Simulation summary

Compound  Symmetry  System  Method  Result
MoPt2-type VPt2  Immm  -  LDA  electronic DOS in a window of about ±0.2 eV centered on the Fermi energy 0.686 states/eV per atom; average Fermi velocity 4.659 10⁵ m/s; direction-averaged ωp 5.735 eV; orientation-averaged ρλ product 8.293 10⁻¹⁶ Ω m²
PtLiZn  I4mm  -  SCAN  electronic DOS in a window of about ±0.2 eV centered on the Fermi energy 0.213 states/eV per atom; average Fermi velocity 8.723 10⁵ m/s
NbPt  Amm2, orthorhombic  -  r²SCAN+rVV10  electronic DOS in a window of about ±0.2 eV centered on the Fermi energy 0.860 states/eV per atom
CaHf2Ir2  I4/mmm, tetragonal  -  HISS  electronic DOS in a window of about ±0.2 eV centered on the Fermi energy 0.467 states/eV per atom
HfTiCSb  P-6m2, hexagonal  at the lattice parameters of HfZrCSb  PBEsol  electronic DOS in a window of about ±0.2 eV centered on the Fermi energy 0.628 states/eV per atom
Sr2Au  Fm-3m, cubic  -  r²SCAN+SOC  electronic DOS in a window of about ±0.2 eV centered on the Fermi energy 1.044 states/eV per atom; average Fermi velocity 3.254 10⁵ m/s
TaNbMo3  R3m  -  rev-vdW-DF2  electronic DOS in a window of about ±0.2 eV centered on the Fermi energy 0.535 states/eV per atom
BaPt3Ag2  P6/mmm, hexagonal  at the lattice parameters of BaPt3Cu2  PBEsol  electronic DOS in a window of about ±0.2 eV centered on the Fermi energy 0.530 states/eV per atom